DFT results

Crystal	Symmetry	Case	Method	Remark	Result
(2×1) O/W(110) surface (1/2 ML O in 3-fold hollows) with an additional 14.2 adsorbed Cl per nm²	-	removal of one surface atom as WCl3(g), surface unit cell of 1.13 nm²	r2SCAN+rVV10	not checked against measurements; a rebuilt layer, which a real surface needn't reach; an upper bound	E$_{rem}$, lowest value among the sites found, any ligands sourced from the surface 2.57 eV
defect complex of N_O and H near the interface of amorphous SiO$_{2}$ on amorphous InGaZnO$_{4}$	-	d$_{int}$ = 1.1 Å (in a-InGaZnO$_{4}$, from interface #2)	DFT-HSE06	one site in one model; shallow levels aren't counted; the passivant doesn't stay bonded at the defect; includes a wider rearrangement of the stack; a more oxidized form may be more stable; a charge that is stable in HSE06 wasn't tried in r2SCAN	q(E$_{F}$ = E$_{VBM}$), a-InGaZnO$_{4}$ 6 e; stable charge state at the CBM of amorphous InGaZnO$_{4}$ 0.00 e
molybdenum	No. 229	ordered alloy with As on 1 of 16 Mo sites, Mo$_{15}$As (Pm-3m), neutral cell, [100] uniaxial tension with lateral and shear stresses relaxed	DFT-r2SCAN	-	transverse strain ε$_{⊥}$ orthogonal to [010] and the load under an applied tensile strain of 13.4% -4.0 %; transverse strain ε$_{⊥}$ orthogonal to [010] and the load under an applied tensile strain of 15% -4.6 %; transverse strain ε$_{⊥}$ orthogonal to [010] and the load under an applied tensile strain of 17.5% -5.8 %
(0001)-oriented SiC (4H polytype) with one hydrogen atom bonded to each uppermost silicon atom	-	band of the bend of SiH bonded to three C (8 modes per cell) at the reacting site after the step Si-H* + Hf(NMe2)4 → Si-Hf(NMe2)3* + HNMe2, 1.0 nm² supercell	DFT-PBEsol	not checked against measurements; the product may have lower forms; less sure, as it couples to atoms that were held	infrared intensity per cell for polarization perpendicular to the surface 1.0 km/mol
fluorinated α-Al2O3(0001), with 15.3 bridging F per nm², after adsorbing 4.4 HF per nm²	-	1.37 nm² cell	r2SCAN+rVV10	a rebuilt layer, which a real surface needn't reach; from a provisional projection	mean F-Al ICOHP for added F bonded to 2 Al -5.03 eV; mean ICOBI per F–Al bond, added F with 2 Al neighbors 0.36
the aqueous cleavage of the Si-N bond of Si(OH)3-NHSiH3 (a cluster model of silicon nitride) by water	-	no further explicit waters, etchant at 1 mol/L, an alternative to the lowest path found, associative path	LC-ωPBE-D3(BJ)/SMD//B3LYP-D4	this method missed its lab check; ωB97M-V's Si-N barriers are far below those from measured etch rates	Gibbs energy of activation at 25 °C taken as the largest increase from the reactants or any preceding minimum 127.5 kJ/mol
hydrogen interstitial (H_i) in a-In-Ga-Sn-O with In:Ga:Sn = 1:1:1	-	averaged over sites	DD-PBE0 + transition-state theory with r2SCAN prefactors	a learned potential made the glass; not checked against measurements	log10 of the proton hop rate (s⁻¹) to another O, lowest-barrier hop, charge state +1, 100 °C 2.9; log10 of the proton hop rate (s⁻¹) to another O, lowest-barrier hop, charge state +1, 250 °C 5.8; log10 of the proton hop rate (s⁻¹) to another O, lowest-barrier hop, charge state +1, 400 °C 7.4
niobium carbide	No. 225	titanium interstitial defect (Ti$_\text{i}$)	DFT-r2SCAN	-	q$_{Bader}$(Ti) 1.23 e; Ti site moment, m(Ti) 0 μB; relaxation volume 22.0 Å³; closest Ti-C contact 1.98 Å; closest Ti-Nb contact 2.39 Å
interstitial H in the HfSiO$_{4}$/Si(001) interface region	-	3.7 Å into the Si from interface 1, the upper (001) face of Si against HfSiO4, bonded to 2 Si at charge +1, bonded to 1 Si at charge -1, Fermi level at the VBM of Si, against H2 molecules	DFT-r2SCAN	one site in one model; not checked against measurements	formation energy of the 0 charge state 1.40 eV
zinc oxide	-	lithium-vacancy pair (Li$_\text{Zn}$–V$_\text{O}$), charge 0, spin 1/2, about Cs symmetry, nucleus: O with 4 Zn at 1.94 to 1.99 Å, 1.94 Å from the atom with the most spin, mean of 2 alike, the lower in isotropic coupling's size of 2 such	DD-PBE0 on HSE06 geometries	this charge is never the stable one	Fermi contact hyperfine coupling a$_{iso}$ of ¹⁷O -16.5 MHz; axial component of the ¹⁷O hyperfine tensor, (A∥ − A$_{iso}$)/2 -3.40 MHz; oxygen-17 quadrupole coupling constant (QCC) -0.89 MHz; spin-up minus spin-down electron count in the atom's Voronoi cell 0.022 electrons
Ge(100)-(2×1) surface made up of H–Ge–Ge–OH dimers with all OH groups on one side of the row	-	band of the Ge-O stretch of OH bonded to Ge (2 modes per cell) at the reacting site after the step O-H* + Hf(NEtMe)4 → O-Hf(NEtMe)3* + HNEtMe, 1.3 nm² supercell	r2SCAN+rVV10	the product may have lower forms	average length of the bonds undergoing the stretching vibration 1.807 Å; Cartesian interatomic force constant along the bond 19.1 eV/Å²
the aqueous conversion of [Sc(C5H7O2)(OH)(H2O)3]⁺ (octahedral, singlet, ligand bound by 2 carbonyl O) to [Sc(C5H7O2)(OH)(H2O)4]⁺ (pentagonal bipyramidal, singlet, ligand bound by 2 carbonyl O)	-	balanced by liquid water; ligand, in any protonation state: acetylacetonate	ωB97M-V/SMD//B3LYP-D4 with no outer waters	not checked against measurements	standard Gibbs energy change (ΔG°, 25 °C) 12.7 kJ/mol